DFT results

formula, symmetry, system, theory, surface energy σ [J/m2]
AlBN2, P3m1, "(11-20) surface, 5.7 Å film", MACE-MPA-0 (machine-learned potential), -0.31